{"compound": "W-V-Pd compound WVPd4", "space_group": "P4/mmm, No. 123", "method": "LDA", "DOS near E_F (about ±0.2 eV) [states/eV per atom]": 0.892}
{"compound": "Al-Pt-Pd compound Al2PtPd", "space_group": "P4/mmm, No. 123", "system": "using the Mg2PtPd cell parameters", "method": "r²SCAN", "DOS near E_F (about ±0.2 eV) [states/eV per atom]": 0.382, "avg. Fermi velocity v_F [10⁵ m/s]": 7.328}
{"compound": "TaVSn2", "space_group": "I4mm", "system": "at 1 GPa", "method": "r²SCAN", "DOS near E_F (about ±0.2 eV) [states/eV per atom]": 0.816, "avg. Fermi velocity v_F [10⁵ m/s]": 3.148}
{"compound": "vanadium niobium molybdenum phosphide VNbMoP3", "space_group": "R3, No. 146", "system": "-0.8% equibiaxial strain in (0001)", "method": "SOGGA", "DOS near E_F (about ±0.2 eV) [states/eV per atom]": 0.479, "energy difference ΔE with respect to the unstrained lattice [meV/atom]": 1.752, "⟨σ_∥⟩ (tension positive) [GPa]": -2.329}
{"compound": "L12 MnPt3", "space_group": "Pm-3m", "system": "+1% biaxial strain in the (111) plane", "method": "SCAN", "DOS near E_F (about ±0.2 eV) [states/eV per atom]": 0.643, "avg. Fermi velocity v_F [10⁵ m/s]": 4.988, "degree of spin polarisation around E_F [%]": 30.17, "maximum spin magnetic moment on a single atom [μB]": 4.027, "energy difference ΔE with respect to the unstrained lattice [meV/atom]": 3.867, "⟨σ_∥⟩ (tension positive) [GPa]": 4.342, "experiment": "unstrained MnPt3 (Cu3Au type, Pm-3m): ordered moment 3.6 μB (for Mn, 77 K, atomically ordered)"}
{"compound": "Sr2HfAlO6", "space_group": "Fm-3m", "method": "HISS", "DOS near E_F (about ±0.2 eV) [states/eV per atom]": 0.386}
{"compound": "AgTeF6", "space_group": "Fm-3m", "system": "+2.4% biaxial strain in the (111) plane", "method": "PBEsol+D3", "DOS near E_F (about ±0.2 eV) [states/eV per atom]": 0.172}
{"compound": "Zr4Si2CN", "space_group": "P-3m1, No. 164", "system": "-1.5% equibiaxial strain in (0001)", "method": "HSE06", "DOS near E_F (about ±0.2 eV) [states/eV per atom]": 0.274, "energy difference ΔE with respect to the unstrained lattice [meV/atom]": 6.107, "⟨σ_∥⟩ (tension positive) [GPa]": -4.282}
{"compound": "Al-Ti-Ta compound AlTiTa", "space_group": "P4/nmm, No. 129", "system": "using the MgTiTa cell parameters", "method": "HSE12s", "DOS near E_F (about ±0.2 eV) [states/eV per atom]": 0.889}
{"compound": "Ti-Ir-Cu compound TiIrCu", "space_group": "Cmcm, No. 63", "method": "v2-sregTM", "DOS near E_F (about ±0.2 eV) [states/eV per atom]": 0.360}
{"compound": "Ir-Ni-Ag compound IrNi2Ag", "space_group": "R-3m, No. 166", "method": "r²SCAN", "DOS near E_F (about ±0.2 eV) [states/eV per atom]": 1.067, "avg. Fermi velocity v_F [10⁵ m/s]": 2.973}
{"compound": "scandium hafnium nitride Sc2HfN2", "space_group": "R-3m, No. 166", "method": "HSE06+D3(BJ)", "DOS near E_F (about ±0.2 eV) [states/eV per atom]": 0.409, "elastic tensor component C11 [GPa]": 374.1, "elastic tensor component C12 [GPa]": 86.16, "elastic tensor component C13 [GPa]": 62.22, "elastic tensor component C33 [GPa]": 325.9, "elastic tensor component C44 [GPa]": -27.57}
{"compound": "titanium nickel silicide TiNi2Si2", "space_group": "I4/mmm, No. 139", "method": "HSEsol", "DOS near E_F (about ±0.2 eV) [states/eV per atom]": 0.512}
{"compound": "lanthanum titanium nitride LaTiN2", "space_group": "P4/mmm, No. 123", "method": "vdW-DF-C09", "DOS near E_F (about ±0.2 eV) [states/eV per atom]": 0.504, "avg. Fermi velocity v_F [10⁵ m/s]": 2.746}
{"compound": "hafnium tantalum niobium carbide HfTaNb2C2", "space_group": "P3m1, No. 156", "method": "r²SCAN", "DOS near E_F (about ±0.2 eV) [states/eV per atom]": 0.575, "Drude plasma energy ħω_p averaged over directions [eV]": 3.372, "in-plane Drude plasma frequency [eV]": 3.364, "ω_p ∥ c [eV]": 3.388, "directionally averaged resistivity–mean free path product [10⁻¹⁶ Ω m²]": 14.32, "(ρλ)_ab [10⁻¹⁶ Ω m²]": 14.65}
{"compound": "Cu-Au-Zn compound Cu3AuZn4", "space_group": "P4/mmm, No. 123", "method": "LDA", "DOS near E_F (about ±0.2 eV) [states/eV per atom]": 0.238}
{"compound": "SrMgCu2", "space_group": "R3m", "method": "r2SCAN+D3(BJ)", "DOS near E_F (about ±0.2 eV) [states/eV per atom]": 0.480, "avg. Fermi velocity v_F [10⁵ m/s]": 6.098}
{"compound": "TiSnSe4", "space_group": "C2/m", "system": "+1.2% biaxial strain in the (100) plane", "method": "HSE06+D3(BJ)", "DOS near E_F (about ±0.2 eV) [states/eV per atom]": 0.126, "energy difference ΔE with respect to the unstrained lattice [meV/atom]": 2.774, "⟨σ_∥⟩ (tension positive) [GPa]": 1.578}
{"compound": "zirconium niobium carbide ZrNb3C3", "space_group": "R3m, No. 160", "method": "HSE03", "remark": "doubtful: the average over energy may be far from the value at the Fermi level itself, and can even change the other way", "DOS near E_F (about ±0.2 eV) [states/eV per atom]": 0.605}
{"compound": "ordered HfTa0.5Nb0.5N2", "space_group": "P3m1, No. 156", "method": "OFR2", "DOS near E_F (about ±0.2 eV) [states/eV per atom]": 0.272}
{"compound": "W-Ru compound W4Ru", "space_group": "I4/mmm, No. 139", "system": "using the W4Ag cell parameters", "method": "PBEsol", "DOS near E_F (about ±0.2 eV) [states/eV per atom]": 1.143, "Drude plasma energy ħω_p averaged over directions [eV]": 5.885, "in-plane Drude plasma frequency [eV]": 5.866, "ω_p ∥ c [eV]": 5.923, "directionally averaged resistivity–mean free path product [10⁻¹⁶ Ω m²]": 6.809, "(ρλ)_ab [10⁻¹⁶ Ω m²]": 6.804}
{"compound": "ordered Hf0.5Zr0.5Se1.5Te0.5", "space_group": "P3m1, No. 156", "method": "rev-vdW-DF2", "DOS near E_F (about ±0.2 eV) [states/eV per atom]": 0.174}
{"compound": "Al5P2As2Bi", "space_group": "R3m", "system": "-1.5% biaxial strain in the (0001) plane, other dimensions held", "method": "MS0", "DOS near E_F (about ±0.2 eV) [states/eV per atom]": 0.060}
{"compound": "ditungsten boride (W2B)", "space_group": "I4/mcm, No. 140", "method": "WC", "DOS near E_F (about ±0.2 eV) [states/eV per atom]": 0.579}